RPBE//rev-vdW-DF2 predicts that CH₂* on Si-terminated PtSi(011) (b < a < c) at a preadsorbed Si coverage of 15.8 nm⁻² (1.58 nm² surface supercell) (remark: the same calculation in rev-vdW-DF2 missed its lab check on clean surfaces; the search may have missed a lower arrangement of the layer) has a formation energy ΔE_f with respect to gaseous CH₄ and H₂ of 0.75 eV.
r²SCAN+rVV10 gives one HF molecule in non-crystalline SiO₂ of normal mass density from a bond-switching simulation (lowest-energy site in one cell, centered 2.64 Å from the nearest atom of the pristine glass, shortest contact H–O 1.75 Å) (remark: not checked against measurements; the glass is a bond-switching model) an energy of solution from the gas phase (negative if energetically favourable) of -0.50 eV and a zero-point energy (ZPE) contribution to the energy of solution of 0.07 eV.
transition-state theory on PBEsol with r²SCAN+rVV10's prefactor predicts that a single cobalt adatom on copper (110) subjected to 3% in-plane biaxial compression (remark: not checked against measurements; the prefactor is assumed, and may be tenfold off) has a surface exchange rate per path for the adatom at 25 °C of 6e+08 s⁻¹, a surface exchange rate per path for the adatom at 100 °C of 3.7e+09 s⁻¹, a surface exchange rate per path for the adatom at 250 °C of 2.9e+10 s⁻¹ and a surface exchange rate per path for the adatom at 400 °C of 9e+10 s⁻¹.
r²SCAN+rVV10 gives Pt_1 on Os(0001) (remark: this method missed its lab check on barriers) a lowest hopping diffusion barrier of 0.376 eV.
r²SCAN+rVV10 predicts that a shorted capacitor of wurtzite Al0.86B0.14N (0001) between N-ended VN(111) electrodes (8 cation planes thick, ordered alloy with zigzag chains of the rarer cation, rock-salt VN strained to fit the film, single domain) (remark: not checked against measurements; an electrode reconstructed; an interface reacted) has an out-of-plane polarization at the film center normalized to the bulk value of 100 %.
HSE06 predicts that P42/nmc ZrO₂ with 3.12% of the anion sites occupied by N and 3.12% by Cl (no external stress, supercell composition Zr₃₂O₆₀N₂Cl₂) (remark: not checked against measurements; the tetragonal cell is distorted, and is tetragonal only on average) has a calculated band-gap energy (counting any defect levels) of 5.1 eV.
r2SCAN gives SiC (space group F-43m) (under a constant hydrostatic pressure of 4 GPa, in tension along [100], other stresses relaxed, stress and strain counted from the hydrostatic state) a lateral strain in the [010] direction at 1% elongation of -0.3 %, a lateral strain in the [010] direction at 2.5% elongation of -0.6 %, a lateral strain in the [010] direction at 5% elongation of -1.1 %, a lateral strain in the [010] direction at 7.5% elongation of -1.5 %, a lateral strain in the [010] direction at 10% elongation of -1.9 % and a lateral strain in the [010] direction at 12.5% elongation of -2.2 %.
binary-encounter-Bethe (BEB) theory on Hartree-Fock orbitals with an ωB97M-V threshold predicts that gaseous GaEt (name: ethylgallium) (remark: this method missed its lab check) has a peak electron-impact total ionization cross section (TICS) of 9.40 Å².
HISS gives arsenic substituting for oxygen (As_{O}) in baddeleyite (ZrO₂) (O site with 3 Zr ligands, mean bond length 2.09 Å, net spin moment 0 μB when the charge is +1 and 1 μB when it is 0, metastable geometry at charge +1) (remark: it has rearranged away from the named sites; a lower electronic state was found; one charge is never the lowest (negative U); the host also self-traps holes; such values missed their lab check) an emission bandwidth at 0 K for hole capture by a center of charge 0 of 0.48 eV.
HSE06 on r²SCAN geometries predicts that an O atom (bonded to 4 Ga at 1.85 to 2.26 Å) in non-crystalline In–Ga–Zn oxide with [In]:[Ga]:[Zn] = 1:4:1 (defect-free, melt-quenched sample 4) (remark: such values missed their lab check; a learned potential made the glass) has a ¹⁷O quadrupolar coupling constant C_Q of 3.10 MHz.
ωB97M-V/SMD//B3LYP-D4 gives the oxidation by aqueous H₂O₂ of the Si–Si bond in silicon modeled as a Si(SiH₃)₂(OH)–SiH₃ cluster (4 extra explicit H2O, [etchant] = 1 M, multistep oxidation pathway) (remark: this method missed its lab check) a ΔE_el(separated reactants → reactant complex) of -31.1 kJ mol⁻¹, an electronic energy of the first transition state (Si–O bond formation with hydrogen transfer) with respect to the isolated reactants of 20.1 kJ mol⁻¹, an E_el(adduct intermediate) − E_el(separated reactants) of 18.3 kJ mol⁻¹, a ZPE-uncorrected electronic energy of TS2 relative to separated reactants, Si-O forming, Si-Si and O-O breaking plus H transfer of 32.7 kJ mol⁻¹ and an electronic energy of the exit-channel complex relative to the separated-reactant asymptote of -560.6 kJ mol⁻¹.
r2SCAN gives an In atom (bonded to 6 O; 2.70 Å from the defect) at interstitial H (charge -1; as a hydroxyl; nearest metals Zn at 2.2 Å, Ga at 2.2 Å, In at 2.7 Å, Zn at 2.8 Å and Ga at 3.1 Å) in non-crystalline In–Ga–Zn oxide with [In]:[Ga]:[Zn] = 1:2:1 (remark: not checked against measurements; a learned potential made the glass; metals trap two of the electrons, and in HSE06 such forms are almost never as stable as charge +1; without the cell's charged background, about 0.2 eV higher per unit of positive charge; with the core hole its sign may differ) an initial-state In 1s core-level binding energy shift relative to the In average in the defect-free film of 0.57 eV and a defect-induced initial-state shift in the In 1s binding energy of the same atom of -0.12 eV.
harmonic transition-state theory on optB88-vdW//rev-vdW-DF2 predicts that the reaction Hf(NH3)CpCl3* → HfCpCl3* + NH3* on Hf/N-terminated HfN(100) (remark: the same calculation in rev-vdW-DF2 missed its lab check on barriers; the barrier may be far too high, as the path may not begin at the reactant's lowest pose) has a log₁₀(k_−1/s⁻¹), reverse step, per site with θ = 1 for each reacting adsorbate, T = 300 °C of 3.4.
ωB97M-V//ωB97X-D3(BJ) gives the gas-phase dissociation Fe(OAc)3⁻ → Fe(OAc)2⁻ (rearranged) + OAc (remark: not checked against measurements) a ΔE of dissociation at 0 K of 4.57 eV.
harmonic transition-state theory on rev-vdW-DF2 gives the reaction Al(acac)I2* → Al(acac)I* + I* on Al-terminated NiAl(100) (acac: acetylacetonate) (remark: this method missed its lab check on barriers; the barrier may be too low, as DFT didn't follow the whole path) a log₁₀ of the forward rate constant k_f (s⁻¹) at 200 °C of 8.1, a log₁₀ of the forward rate constant k_f (s⁻¹) at 300 °C of 8.7, a log₁₀ of the forward rate constant k_f (s⁻¹) at 400 °C of 9.1, a log₁₀(k_−1/s⁻¹), reverse step, per site with θ = 1 for each reacting adsorbate, T = 300 °C of 5.6 and a base-10 logarithm of the reactive sticking coefficient at 300 °C of 0.0.
r2SCAN gives an H atom (neighbours Zn at 1.73 Å (which has 3 O), In at 1.81 Å (5 O); nearest O at 2.57 and 2.67 Å) at an O vacancy holding one H (charge -1; as H on metal; the missing O was bonded to 2 In and 2 Zn; nearest metals Zn at 2.0 Å, In at 2.0 Å, Zn at 2.2 Å, In at 2.4 Å and Zn at 3.1 Å) in amorphous In-Ga-Zn oxide (In:Ga:Zn = 5:1:6) (remark: such values missed their lab check, which had only other elements; a learned potential made the glass; it may ionize in a larger cell; metals trap two of the electrons, and in HSE06 such forms are almost never as stable as charge +1) a ²H quadrupolar coupling constant (C_Q) of 0.065 MHz and a quadrupolar asymmetry of 0.33.
PBEsol on HSE06 geometries gives zinc substituting for tin (Zn_{Sn}) in rutile SnO₂ (space group No. 136) (charge -1, spin 1/2, about Cs symmetry, nucleus: Sn with 6 O at 2.06 to 2.07 Å, 3.72 Å from the atom with the most spin) an integrated spin magnetization in the atom's Voronoi volume of -0.001 electrons.
rev-vdW-DF2 predicts that gaseous Cr(C8H13O3)3 (C8H13O3 has SMILES CC([O-])=CC(=O)OC(C)(C)C) (from the crystal with space group P21/c, 4 formula units per primitive cell, hypothetical packing copied from the Fe analogue) has a dipole moment of 3.41 D and a mean r(Cr–O) of 1.958 angstrom.
PBEsol predicts that antipolar orthorhombic (Pbca) HfO2 with Be on 3.12% of the cation sites and compensating vacancies on 1.56% of the O sites (clamped to the polar phase's (001) plane at 0% biaxial strain, in its own lowest orientation, one quasi-random Hf31BeO63 cell) (remark: not checked against measurements) has an energy relative to the polar o-phase (Pca2_1) film of -9.5 meV per formula unit.
HSE06+D3(BJ)//r²SCAN+rVV10 gives a 6-atom Rh cluster on hydroxylated monoclinic HfO₂(1̄11), with 2.3 terminal OH and 2.3 bridging OH per nm² (lowest-energy isomer identified, without surface reaction) (remark: the same calculation in r2SCAN+rVV10 missed its lab check) an E_b = (E_slab + n E_atom − E_cluster/slab)/n of 3.13 eV.
LAK on r²SCAN geometries predicts that an O atom (bonded to 1 In and 3 Zn; 3.92 Å from the defect) at an O vacancy holding two H (charge +2; as one H on metal and a hydroxyl; the missing O was bonded to 3 In and 1 Zn; nearest metals Zn at 1.8 Å, In at 2.2 Å, In at 2.3 Å, In at 2.8 Å and In at 3.0 Å) in amorphous In-Zn mixed oxide with a molar In-to-Zn ratio of 1:1 (remark: such values missed their lab check; a learned potential made the glass) has a ¹⁷O quadrupolar coupling constant C_Q of -2.70 MHz.
PBEsol on HSE06 geometries predicts that germanium substituting for aluminum paired with a hydrogen interstitial (Ge_{Al}–Hᵢ) in wurtzite AlN (charge -1, spin 1/2, about Cs symmetry, nucleus: Ge with 1 H at 1.66 Å and 3 N at 2.01 to 2.10 Å, part of the defect and with the most spin) (remark: this charge is never the stable one; the isotropic part lacks core polarization) has an isotropic ⁷³Ge hyperfine constant of -825 MHz and an anisotropic ⁷³Ge hyperfine coupling constant b (A∥ = a + 2b) of -3.47 MHz.
HSE06 ΔSCF on r²SCAN+rVV10 geometries gives a C atom (in C7H20NSi, which has no bond to the surface; bonded to 3 H and C; 4.3 Å above the adsorbate-free surface's top heavy atom) of reacted SiMe3(NEt2) (turned into C7H20NSi (with H from the slab, with no bond to the surface)) on hydroxylated (001) surface of anatase TiO₂ with 4.7 terminal OH groups per nm² (coverage = 0.78/nm2) (remark: its lab check passed, but had no case like this; the real surface's full reconstruction is left out; other products may be lower) an E_B(C 1s) (adsorbate-free surface E_vac = 0, calibrated to one experimental line) of 291.75 eV.
r²SCAN+rVV10//rev-vdW-DF2 predicts that the reaction Ir(CH2CHCH)* → Ir* + CH2CHCH* on Al/Ir-terminated IrAl(110) precovered with 5.9 Al(CH3) per nm² (1.02 nm² cell) (remark: the same calculation in rev-vdW-DF2 missed its lab check on clean surfaces' barriers; the saddle is mainly another motion than the bond's breaking) has an E_a,rev (from separately adsorbed products) of 0.97 eV.